r2SCAN+rVV10 predicts that zinc tin antimonide (101) [I-42d] on a tin dioxide (100) [P42/mnm] substrate has a W_sep of 0.600 J m⁻², a minimum interfacial distance of 1.94 Å and an interfacial dipole energy of -1.28 eV.

r2SCAN+rVV10 gives Fm-3m BaO(100) on R-3m RbLaO2(10-14) a W_sep of 1.07 J m⁻², a minimum interfacial distance of 2.52 Å and an interfacial dipole energy of -0.0340 eV.